Simulation summary

| formula | symmetry | system | functional | remark | result |
|---|---|---|---|---|---|
| Cd2PbSiBi4 | I-42m | - | GAM | doubtful: it includes the strain energy of another functional's geometry | E_f 0.27 eV per atom |
| CoAg | R-3m | - | DFT-PBEsol | - | electronic density of states near the Fermi level (within about 0.2 eV) 1.143 states/eV per atom; average vF 3.182 10⁵ m/s; spin polarization around the Fermi energy -74.59 %; max. atomic spin moment ms 1.756 Bohr magnetons; local orbital moment on the most magnetic species 0.094 Bohr magnetons |
| ZnCo4Si3 | R3 | - | DFT-PBEsol | - | electronic density of states near the Fermi level (within about 0.2 eV) 0.665 states/eV per atom; spin polarization around the Fermi energy -18.77 %; max. atomic spin moment ms 0.441 Bohr magnetons |
| Xe | P63/mmc | at 6 GPa | PBEsol+D3 | - | V/N 37.3 Å³ per atom |
| Cd2PtPd2O8 | C2/m | - | MACE-MPA-0 (machine-learned potential) | without LO-TO splitting | top zone-centre optical mode 580 cm^-1 |
| Al3Cu3Ni | R3m | - | PET-OMat-S (machine-learned potential) | - | bulk modulus K 120 GPa |
| RhNiKCl6 | P-31c | - | DFT (r2SCAN) | - | net magnetization 0.22 μB/atom |
| RhPdBaGe2 | F222 | - | PET-OMat-S (machine-learned potential) | doubtful: it relaxed to a cell whose proportions differ from the given one's by over 8% | V/N 22.5 Å³ per atom |